First-principles data

When the reaction Zr(CH3CH(CH2)CH3)Cp2Cl* → ZrCp2Cl* + CH3CH(CH2)CH3* on Al-terminated D023-ZrAl3(110) is calculated with rev-vdW-DF2 (remark: this method puts whole depositions too far uphill), the ΔE_rxn (species adsorbed separately) is -0.77 eV. We ran rev-vdW-DF2 on the dissociation of adsorbed CH3F into adsorbed CH3 and F on the Co/Si-terminated CoSi2(110) surface (remark: not checked against measurements) and found that its ΔE_rxn (species adsorbed separately) is -1.86 eV. When the surface reaction cyclo[CCCHCH(O)CH](a) → CHCCCHCHO(a) on the Ir(100) facet is calculated with r2SCAN+rVV10//rev-vdW-DF2 (remark: not checked against measurements), the ΔE_rxn (species adsorbed separately) is -0.46 eV.